{"compound": "monoclinic tetrafluoromethane (201)", "space_group": "C2/c", "method": "r2SCAN+D4", "surface energy [J/m²]": 0.1}
{"compound": "tetragonal Cu₂ZnCl₄", "space_group": "I4̄2m", "method": "DFT-r2SCAN", "density [g/cm³]": 3.66, "energy above competing phases [meV/atom]": 27, "cohesive energy [eV/atom]": 2.98}
{"compound": "BaSn2", "space_group": "P-3m1", "method": "r2SCAN with spin-orbit coupling", "inversion energy by r2SCAN (negative if inverted) [eV]": -1.47}
{"compound": "orthorhombic Hg₂PI", "space_group": "Pmma", "method": "HSE06+D3", "calculated least direct gap [eV]": 1.78, "density [g/cm³]": 7.75, "energy above competing phases [meV/atom]": 22}
{"compound": "tetragonal Fe₆CoSi", "space_group": "P4/mmm", "method": "DFT-r2SCAN", "energy of formation [eV per atom]": -0.1}
{"compound": "monoclinic Pt₂SnSb₂Te", "space_group": "P2₁", "system": "no spin", "method": "DFT-r2SCAN", "volume [Å³ per atom]": 23}
{"compound": "monoclinic Cd₂Ga₂Se₅", "space_group": "P2₁", "method": "GW (G₀W₀@HSE06)", "calculated band gap [eV]": 2.7}
{"compound": "rhombohedral Sc₃N₂", "space_group": "R3̄m", "method": "DFT-r2SCAN", "net moment [μB per atom]": 0.0}